First-principles data

HSE06 gives the H interstitial in AlMgO glass (atomic ratio Al:Mg:O = 28.6:14.3:57.1) (mean over sites) (remark: this method missed its lab check; a learned potential made the glass; only 2 of 6 sites gave a value) a vertical transition level (-1 → 0) relative to the valence band maximum of 0.53 eV and an E_C − E_t, vertical transition -1 → 0 of 4.81 eV.
HSE06 predicts that a substitutional Ce impurity at the La site in LaSiO glass (atomic ratio La:Si:O = 18.2:18.2:63.6) (mean over sites) (remark: this method missed its lab check; a learned potential made the glass) has a vertical transition level (+1 → 0) relative to the valence band maximum of 3.56 eV, an E_C − E_t, vertical transition +1 → 0 of 2.27 eV, a vertical transition level (0 → +1) relative to the valence band maximum of 0.73 eV and an E_C − E_t, vertical transition 0 → +1 of 5.11 eV.
HSE06 predicts that a substitutional Mo impurity at the Ta site in TaO glass (atomic ratio Ta:O = 28.6:71.4) (mean over sites) (remark: this method missed its lab check; a learned potential made the glass) has a vertical transition level (-1 → 0) relative to the valence band maximum of 2.45 eV, an E_C − E_t, vertical transition -1 → 0 of 2.44 eV, a vertical transition level (-2 → -1) relative to the valence band maximum of 3.02 eV and an E_C − E_t, vertical transition -2 → -1 of 1.87 eV.
HSE06 gives Zr on Al's site in amorphous Al2O3 (mean over sites) (remark: this method missed its lab check; a learned potential made the glass) a vertical transition level (0 → +1) relative to the valence band maximum of 3.16 eV, an E_C − E_t, vertical transition 0 → +1 of 2.30 eV, a vertical transition level (-1 → 0) relative to the valence band maximum of 3.07 eV and an E_C − E_t, vertical transition -1 → 0 of 2.39 eV.
HSE06 predicts that a substitutional Ca impurity at the Ti site in TiO glass (atomic ratio Ti:O = 33.3:66.7) (mean over sites) (remark: this method missed its lab check; a learned potential made the glass; only 1 of 6 sites gave a value) has a vertical transition level (-2 → -1) relative to the valence band maximum of 0.11 eV and an E_C − E_t, vertical transition -2 → -1 of 4.16 eV.
HSE06 gives a substitutional Sn impurity at the Si site in SiO glass (atomic ratio Si:O = 33.3:66.7) (mean over sites) (remark: this method missed its lab check; a learned potential made the glass; HSE06 spreads holes too much in silica) a vertical transition level (-2 → -1) relative to the valence band maximum of 4.30 eV and an E_C − E_t, vertical transition -2 → -1 of 3.20 eV.
HSE06 gives a substitutional Sr impurity at the Hf site in HfO glass (atomic ratio Hf:O = 33.3:66.7) (mean over sites) (remark: this method missed its lab check; a learned potential made the glass) a vertical transition level (-1 → -2) relative to the valence band maximum of 3.14 eV and an E_C − E_t, vertical transition -1 → -2 of 2.48 eV.
HSE06 gives a substitutional Co impurity at the Y site in YO glass (atomic ratio Y:O = 40:60) (mean over sites) (remark: this method missed its lab check; a learned potential made the glass) a vertical transition level (-2 → -1) relative to the valence band maximum of 2.63 eV and an E_C − E_t, vertical transition -2 → -1 of 2.53 eV.
HSE06 predicts that a substitutional Sn impurity at the La site in LaO glass (atomic ratio La:O = 40:60) (mean over sites) (remark: this method missed its lab check; a learned potential made the glass) has a vertical transition level (0 → +1) relative to the valence band maximum of 1.45 eV, an E_C − E_t, vertical transition 0 → +1 of 3.31 eV, a vertical transition level (0 → -1) relative to the valence band maximum of 3.81 eV, an E_C − E_t, vertical transition 0 → -1 of 0.94 eV, a vertical transition level (-1 → 0) relative to the valence band maximum of 0.62 eV and an E_C − E_t, vertical transition -1 → 0 of 4.14 eV.
HSE06 gives interstitial Cl in amorphous WO3 (mean over sites) (remark: this method missed its lab check; a learned potential made the glass; only 2 of 6 sites gave a value) a vertical transition level (0 → +1) relative to the valence band maximum of -0.54 eV and an E_C − E_t, vertical transition 0 → +1 of 4.30 eV.
HSE06 gives antisite Si on the O site in SiNO glass (atomic ratio Si:N:O = 40:40:20) (mean over sites) (remark: this method missed its lab check in oxides; a learned potential made the glass) a vertical transition level (+2 → +1) relative to the valence band maximum of 3.12 eV, an E_C − E_t, vertical transition +2 → +1 of 1.56 eV, a vertical transition level (+1 → +2) relative to the valence band maximum of 0.17 eV, an E_C − E_t, vertical transition +1 → +2 of 4.49 eV, a vertical transition level (+1 → 0) relative to the valence band maximum of 3.35 eV and an E_C − E_t, vertical transition +1 → 0 of 1.30 eV.
HSE06 gives Si on Al's site in amorphous HfAl2O5 (mean over sites) (remark: this method missed its lab check; a learned potential made the glass) a vertical transition level (-1 → 0) relative to the valence band maximum of 1.38 eV and an E_C − E_t, vertical transition -1 → 0 of 4.39 eV.